{"formula": "Mg2Ti(CN2)N2", "sg": "P63/mmc", "xc": "r2SCAN+rVV10", "atomic volume [Å^3/atom]": 9.9}
{"formula": "AgVNO5", "sg": "P-1", "xc": "r2SCAN+U+rVV10", "atomic volume [Å^3/atom]": 12.1}
{"formula": "TcClF3", "sg": "Imm2", "xc": "r2SCAN+rVV10", "atomic volume [Å^3/atom]": 15.3}
{"formula": "NiSnO3", "sg": "R-3", "xc": "r2SCAN+U", "atomic volume [Å^3/atom]": 11.2}